{"compound": "HO2⁻ oxidation of the germanium–hydrogen bond of Ge(GeH3)2F-H, a cluster representing germanium, in aqueous medium", "system": "extra explicit H2O: 3, etchant: 1 mol/L, reaction type: multistep oxidation", "method": "ωB97M-V/C-PCM//B3LYP-D4", "remark": "this method missed its lab check; the change with temperature is unreliable; probably too high, as this functional overestimates saddles with a long O-O bond; ωB97M-V's barriers for Ge and SiGe are far above those from measured etch rates", "log10 of the reaction rate per bond in 1/s from the Eyring equation at 80 °C with 1 M etchant": -5.4}
{"compound": "aqueous cleavage of the Si-O bond of Si(OPO(OH)2)(OSiH3)2-OSiH3 (a cluster model of SiO2) by HF with H3O⁺", "system": "3 extra explicit H2O, [preassociated etchant] = 1 M, associative mechanism", "method": "LC-ωPBE-D3(BJ)/SMD//B3LYP-D4", "remark": "this method missed its lab check; the change with temperature is unreliable", "log10 of the pseudo-first-order Eyring rate constant per bond in s⁻¹ at 80 °C and 1 mol/L preassociated etchant": 3.7}
{"compound": "Si–O bond-breaking reaction of water with Si(OH)3-OSi(OH)3 (a cluster mimicking SiO2) promoted by H2PO4⁻(aq)", "system": "microsolvated by 3 extra waters, 1 mol/L etchant, associative route", "method": "LC-ωPBE-D3(BJ)/SMD//B3LYP-D4", "remark": "this method missed its lab check; the change with temperature is unreliable", "log10 of the reaction rate per bond in 1/s from the Eyring equation at 80 °C with 1 M etchant": 3.1, "log10 of the reaction rate per bond in 1/s from the Eyring equation at 160 °C with 1 M etchant": 3.1}
{"compound": "aqueous cleavage of the Si-N bond of Si(SiH3)(NH2)2-NHSiH3 (a cluster model of silicon-rich nitride) by HF", "system": "microsolvated by 3 extra waters, 1 mol/L etchant, associative route", "method": "r2SCAN-D4/SMD//B3LYP-D4", "remark": "this method missed its lab check; the change with temperature is unreliable; probably overstates the barrier, as another protonated group would leave first; ωB97M-V's Si-N barriers are far below those from measured etch rates", "log10 of the reaction rate per bond in 1/s from the Eyring equation at 80 °C with 1 M etchant": 3.0}
{"compound": "the aqueous cleavage of the Si-O bond of Si(OSi(OH)3)2F-OSi(OH)3 (a cluster model of SiO2) by HF with H3O⁺", "system": "3 further explicit waters, etchant at 1 mol/L, its parts already together, associative path", "method": "ωB97M-V/C-PCM//B3LYP-D4", "remark": "this method missed its lab check; the change with temperature is unreliable", "log10 of the pseudo-first-order Eyring rate constant per bond in s⁻¹ at 80 °C and 1 mol/L preassociated etchant": -0.4}
{"compound": "the aqueous cleavage of the Si-H bond of Si(OH)3-H by HF", "system": "3 further explicit waters, etchant at 1 mol/L, associative path", "method": "LC-ωPBE-D3(BJ)/SMD//B3LYP-D4", "remark": "this method missed its lab check; the change with temperature is unreliable", "log10 of the reaction rate per bond in 1/s from the Eyring equation at 80 °C with 1 M etchant": 0.2}
{"compound": "the aqueous cleavage of the In-N bond of In(OH)F(H2O)-NHIn(OH)2(H2O) (a cluster model of InN) by water", "system": "3 further explicit waters, in pure water, hydrolysis", "method": "PBE0-D3(BJ)/SMD//B3LYP-D4", "remark": "this method missed its lab check; the change with temperature is unreliable; the metal has fewer neighbors than in many solids, so may react far more easily than its film; the metal may hold too few waters; ωB97M-V's barriers on metals are below measured ones; forms with a further bridge, which can be much lower, were left out", "log10 of the reaction rate per bond in 1/s from the Eyring equation for pure water at 80 °C": 3.4, "log10 of the reaction rate per bond in 1/s from the Eyring equation for pure water at 160 °C": 5.2}
{"compound": "the aqueous cleavage of the Si-N bond of Si(OH)2-NH in the ring Si(OH)2NH(SiH2NH)2 (a cluster model of silicon nitride) by OH⁻", "system": "3 further explicit waters, etchant at 1 mol/L, associative path", "method": "PBE0-D3(BJ)/SMD//B3LYP-D4", "remark": "this method missed its lab check; the change with temperature is unreliable; ωB97M-V's Si-N barriers are far below those from measured etch rates", "log10 of the reaction rate per bond in 1/s from the Eyring equation at 80 °C with 1 M etchant": 3.4}
{"compound": "low-k OSG Si-O scission by 2 HF (aqueous, cluster model Si(CH3)(OH)2-OSiH3)", "system": "3 extra explicit H2O, [preassociated etchant] = 1 M, associative mechanism", "method": "r2SCAN-D4/SMD//B3LYP-D4", "remark": "this method missed its lab check; the change with temperature is unreliable", "log10 of the pseudo-first-order Eyring rate constant per bond in s⁻¹ at 80 °C and 1 mol/L preassociated etchant": 1.5}
{"compound": "Si–Si bond cleavage by water in the Si cluster model SiH2(OH)-SiH2OH in the aqueous phase", "system": "in neat water with 3 additional explicit waters, associative route", "method": "DLPNO-CCSD(T)/CBS//B3LYP-D4 plus ωB97M-V/SMD solvation", "remark": "this method missed its lab check; the change with temperature is unreliable", "log10 of the reaction rate per bond in 1/s from the Eyring equation for pure water at 80 °C": -7.0, "log10 of the reaction rate per bond in 1/s from the Eyring equation for pure water at 160 °C": -4.9}
{"compound": "Ga(OH)2(H2O)–PH2 + H2O (aqueous Ga–P cleavage, GaP cluster model)", "system": "no further explicit waters, etchant at 1 mol/L, hydrolysis", "method": "PBE0-D3(BJ)/SMD//B3LYP-D4", "remark": "this method missed its lab check; the change with temperature is unreliable; the metal has fewer neighbors than in many solids, so may react far more easily than its film; the metal may hold too few waters; ωB97M-V's barriers on metals are below measured ones", "log10 of the reaction rate per bond in 1/s from the Eyring equation for pure water at 80 °C": 1.8, "log10 of the reaction rate per bond in 1/s from the Eyring equation for pure water at 160 °C": 2.9}
{"compound": "aqueous cleavage of the Si-H bond of Si(OSiH3)(SiH3)(OH)-H (a cluster model of silicon with oxygen) by HF", "system": "microsolvated by 3 extra waters, 1 mol/L etchant, associative route", "method": "LC-ωPBE-D3(BJ)/SMD//B3LYP-D4", "remark": "this method missed its lab check; the change with temperature is unreliable", "log10 of the reaction rate per bond in 1/s from the Eyring equation at 80 °C with 1 M etchant": 0.5}
{"compound": "aqueous cleavage of the Zn-O bond of Zn(OH)(H2O)2-OZn(OH)(H2O)2 (a cluster model of an oxide of In, Ga, Zn or Sn, such as IGZO or ITO) by HO2⁻ (keeping its O-O bond)", "system": "1 M etchant, 3 more waters treated explicitly, bond from the metal to the incoming group forms first", "method": "ωB97M-V/C-PCM//B3LYP-D4", "remark": "this method missed its lab check; the change with temperature is unreliable; the metal has fewer neighbors than in many solids, so may react far more easily than its film; the metal may hold too few waters; ωB97M-V's barriers on metals are below measured ones; forms with a further bridge, which can be much lower, were left out", "log10 of the reaction rate per bond in 1/s from the Eyring equation at 80 °C with 1 M etchant": 8.5}
{"compound": "aqueous cleavage of the Si-O bond of Si(OH)2(O⁻)-OSiH3 (a cluster model of SiO2 in an alkali) by HF with H3O⁺", "system": "3 extra explicit H2O, [preassociated etchant] = 1 M, associative mechanism", "method": "LC-ωPBE-D3(BJ)/SMD//B3LYP-D4", "remark": "this method missed its lab check; the change with temperature is unreliable", "log10 of the pseudo-first-order Eyring rate constant per bond in s⁻¹ at 80 °C and 1 mol/L preassociated etchant": 7.5}
{"compound": "the aqueous cleavage of the B-O bond of [B(OH)3-OSiH3]⁻ (a cluster model of borosilicate glass) by F⁻", "system": "3 further explicit waters, etchant at 1 mol/L, dissociative path", "method": "DLPNO-CCSD(T)/CBS//B3LYP-D4 plus ωB97M-V/SMD solvation", "remark": "this method missed its lab check; the change with temperature is unreliable; continuum solvation is poor at so high a charge", "log10 of the reaction rate per bond in 1/s from the Eyring equation at 80 °C with 1 M etchant": 1.2}
{"compound": "SiHF2–GeH3 + H2O (aqueous Si–Ge cleavage, SiGe cluster model)", "system": "in neat water with 3 additional explicit waters, associative route", "method": "PBE0-D3(BJ)/SMD//B3LYP-D4", "remark": "this method missed its lab check; the change with temperature is unreliable; ωB97M-V's barriers for Ge and SiGe are far above those from measured etch rates", "log10 of the reaction rate per bond in 1/s from the Eyring equation for pure water at 80 °C": 2.1, "log10 of the reaction rate per bond in 1/s from the Eyring equation for pure water at 160 °C": 2.7}